Calculated properties

OH-terminated 4H-SiC(0001) (one OH per surface Si atom), Al atom (bonded to O and 2 C, and to O of the surface) of intact adsorbed AlMe2(OiPr), adsorbed at a surface density of 1.02 × 10¹⁴ per cm² by r2SCAN+rVV10 (remark: an idealized termination) => interatomic distance between bonded Al and O atoms 1.79 Å, interatomic distance between bonded Al and C atoms 1.96 Å, aluminum–oxygen bond distance to the surface 1.93 Å, z coordinate relative to the highest non-hydrogen atom of the slab without adsorbate 1.9 Å
bare, unpassivated (0001) surface of the α polymorph of Al<sub>2</sub>O<sub>3</sub>, surface Al atom (bonded to 3 O, and to N of the adsorbate; 0.3 Å above the adsorbate-free surface's top heavy atom) beside intact adsorbed HNEtMe, adsorbed at a surface density of 0.73 × 10¹⁴ per cm² by r2SCAN+rVV10 => interatomic distance between bonded Al and O atoms 1.72 Å, interatomic distance of the Al-N bond (substrate to adsorbate) 1.97 Å